| Compound | Symmetry | Case | Method | Remark | Defect formation energy [eV] |
|---|---|---|---|---|---|
| GaB5As6 | Pmm2, orthorhombic | neutral Ga on the As site (GaAs) (site 3 of 4), 24-atom cell, chemical potentials of the pure elements | DFT (LDA) | doubtful | 2.00 |
| Sn4S5Se3 | Pm, monoclinic | neutral Se-site vacancy (VSe) (site 2 of 3), 24-atom cell, chemical potentials of the pure elements | DFT (r2SCAN) | doubtful: it includes the strain energy of another functional's geometry | 1.43 |
| Na6Cl5Br | P2/m | neutral Na vacancy (site 3 of 4), 24-atom cell, from the pure elements | SevenNet-0 (machine-learned potential) | - | 3.49 |
| HfZr3O8 | Pmm2, orthorhombic | neutral H interstitial (H_i), 24-atom cell, chemical potentials of the pure elements | SevenNet-0 (machine-learned potential) | - | 1.54 |
| WMoS2Te2 | P-6m2 | neutral H interstitial, 24-atom cell, from the pure elements | rVV10 | - | 0.36 |
| Ti4TeS3 | P-6m2 | neutral C interstitial, 32-atom cell, from the pure elements | PET-OMat-S (machine-learned potential) | - | 2.22 |
| WMo3Si8 | C2/m, monoclinic | neutral Si-site vacancy (VSi) (site 4 of 4), 36-atom cell, chemical potentials of the pure elements | DFT-PBEsol | - | 3.19 |
| BN | Fmm2, orthorhombic | neutral B-site vacancy (VB), +0.75% biaxial (010) strain, 24-atom supercell, B-rich conditions | rev-vdW-DF2 | - | 9.94 |
| LaYO3 | P3m1, trigonal | neutral O-site vacancy (VO) (12-fold site), 30-atom cell, chemical potentials of the pure elements | DFT-PBE | doubtful: it includes the strain energy of another functional's geometry | 6.48 |
| CdInAlS4 | - | neutral S vacancy (next to 3 Cd and 1 In) in a sheet, 28-atom cell, from the pure elements | DFT-PBE | - | 1.06 |
| CuP2 | P21/c, monoclinic | neutral Cu-site vacancy (VCu), P-rich limit, 24-atom supercell | RPBE | doubtful: it includes the strain energy of another functional's geometry | 0.42 |
| 4H-SiC | - | neutral C-site vacancy (VC) (site 2 of 2), Si-rich limit, 72-atom supercell | DFT (r2SCAN) | - | 4.54 |
| FeB-type HfSi | - | neutral B interstitial (B_i), Hf-rich limit, 32-atom supercell | DFT-PBEsol | - | 1.75 |
| CaF2-type CoSi2 | - | neutral Si interstitial (Si_i), Co-rich limit, 48-atom supercell | DFT-PBE | doubtful | 1.88 |
| NbSiC2 | R3m | neutral C vacancy (3-fold site), 28-atom cell, from the pure elements | PET-OMAD-S (machine-learned potential) | - | 1.38 |
| rock salt HfC | - | neutral Hf-site vacancy (VHf), Hf-rich limit, 32-atom supercell | DFT (r2SCAN) | - | 9.60 |
| TaTi3Si3Ge | Pmm2, orthorhombic | neutral Si on the Ti site (SiTi) (site 3 of 3), 32-atom cell, chemical potentials of the pure elements | DFT-PBEsol | doubtful: it includes the strain energy of another functional's geometry | 1.35 |
| SiGe | Pmc21, orthorhombic | neutral Ge on the Si site (GeSi) (next to 3 Ge and 1 Si), Ge-rich limit, 24-atom supercell | MS2 | doubtful: it includes the strain energy of another functional's geometry | 0.00 |
| HfMoPb2S4 | P-6m2 | neutral Mo vacancy, 32-atom cell, from the pure elements | PET-MAD-S 1.6 (machine-learned potential) | - | 2.94 |
| Si7Ge | Cm, monoclinic | neutral Ge-site vacancy (VGe), Ge-rich limit, 32-atom supercell | DFT-PBEsol | doubtful: the cell, or its vacuum, may be too small for this result | 2.68 |
| ScGeBi3Te7 | P3m1 | neutral Bi vacancy (site 2 of 3), 36-atom cell, from the pure elements | DFT (LDA) | doubtful: it includes the strain energy of another functional's geometry | 2.15 |
| NiMoP2 | P63/mmc | neutral Ni interstitial, 32-atom cell, from the pure elements | DFT-PBE | doubtful: it includes the strain energy of another functional's geometry | 1.56 |
| ε-Hf3N2 | - | neutral N interstitial (N_i), N-rich limit, 35-atom supercell | DFT-PBEsol | - | -3.44 |
| NdRh2Si2 | I4/mmm | neutral Si vacancy, 25-atom cell, from the pure elements | DFT-PBEsol | - | 3.49 |